We ran MACE-MPA-0 (machine-learned potential) on cubic Na1 O6 Te2 (Fd-3m) (remark: without LO-TO splitting) and found that its highest Γ-point phonon frequency is 516 cm-1. When tetragonal Ge1 Mg1 O2 (P4mm) is calculated with DFT-LDA, the electron effective mass m* is 0.56 mₑ.